Computed values

amorphous HfO$_{2}$ with a surface F density of 6.7 nm⁻², reaction Ru(tmm)(CO)3 → Ru(tmm)(CO)2* + CO (Ru(tmm)(CO)3 = tricarbonyl(trimethylenemethane)ruthenium), 1.19 nm² periodic slab model | r²SCAN+rVV10 (remark: one patch of a glass that a learned potential made; the slab has a lower form) | atoms-in-molecules (AIM) charge of the reacting F atom at the transition state -0.79 e | atoms-in-molecules (AIM) charge of the reacting Ru atom at the transition state 0.89 e | atoms-in-molecules (AIM) charge of the reacting C atom at the transition state 1.02 e